Calculated properties

MnFe14Si (Cmmm), interstitial B
functional: r2SCAN meta-GGA
E_b of one added B atom: -0.59 eV
relaxation volume of one B interstitial: 8.7 Å3
ΔM_tot of the cell on adding one B atom: -0.33 Bohr magnetons

B₈LuRh₈Y (P4̄m2)
functional: r2SCAN meta-GGA
volume: 12 Å3/atom

PbTi2O6 (C2/m), (10-1) surface
functional: band alignment in G0W0 (on r2SCAN's bands)
remark: about 0.3 eV more on a face of like energy
G0W0 ionization potential: 8.21 eV
E_vac − E_CBM (G0W0, most stable face): 5.93 eV

Al₂CNb₃ (P4₁32)
functional: r2SCAN meta-GGA
elastic shear modulus: 124 GPa
E: 308 GPa